Simulation summary

La-Nb-Zr-Bi-O glass (cation ratio La:Nb:Zr:Bi = 32:28:28:12) was studied in r2SCAN+rVV10 (remark: a learned potential made the glass), where its constant-volume specific heat (harmonic approximation, 500 K) equals 0.435 J/(g K) and its constant-volume specific heat (harmonic approximation, 600 K) equals 0.447 J/(g K).
Within r2SCAN, non-crystalline iron-aluminum-boron (64 at.% Fe, 17 at.% Al and 19 at.% B) (remark: a learned potential made the glass) is found to have a constant-volume specific heat (harmonic approximation, 500 K) of 0.552 J/(g K) and a constant-volume specific heat (harmonic approximation, 600 K) of 0.563 J/(g K).